## wurtzite CdSe (#186)
B3LYP results
remark: the highest of several in any direction
zone-center LO phonon frequency: 196 cm⁻¹
experimental value: zone-centre LO phonon 210 cm⁻¹ (hexagonal, 298 K)

## layered LiCoO2 (#166)
B3LYP results
remark: the highest of several in any direction
zone-center LO phonon frequency: 709 cm⁻¹

## GdFeO3 (Pnma)
DFT-r2SCAN results
remark: the highest of several in any direction; with HSE06's ε∞
zone-center LO phonon frequency: 666 cm⁻¹

## wittichenite (BiCu3S3)
PBE+D3 results
remark: it relaxed far from the starting structure; the highest of several in any direction
zone-center LO phonon frequency: 355 cm⁻¹

## kyawthuite (BiSbO4) (#15)
B3LYP results
remark: the highest of several in any direction
zone-center LO phonon frequency: 735 cm⁻¹

## monoclinic Ga2S3 (Cc)
HSEsol results
remark: the highest of several in any direction
zone-center LO phonon frequency: 443 cm⁻¹
experimental value: Ga2S3 (γ, F-43m): zone-centre LO phonon 10.8 THz (298 K, infrared reflectivity)

## B1 AgF
r2SCAN+D4 results
remark: the same as its TO mode, since it is a metal in this method
zone-center LO phonon frequency: 200 cm⁻¹
experimental value: zone-centre LO phonon 9.6 THz (NaCl structure)

## tetragonal BiOBr (P4/nmm)
r2SCAN+D4 results
remark: the highest of several in any direction
zone-center LO phonon frequency: 525 cm⁻¹

## orthorhombic YFeO3 (Pnma)
HSEsol results
remark: the highest of several in any direction
zone-center LO phonon frequency: 681 cm⁻¹

## Cs2AgBiBr6 (Fm-3m)
DFT-PBEsol results
remark: the highest of several
zone-center LO phonon frequency: 176 cm⁻¹

## monoclinic Ba2CuTeO6 (#12)
revPBE results
remark: it relaxed far from the starting structure; the highest of several in any direction
zone-center LO phonon frequency: 637 cm⁻¹

## normal spinel ZnFe2O4
DFT-PBE results
remark: the highest of several
zone-center LO phonon frequency: 485 cm⁻¹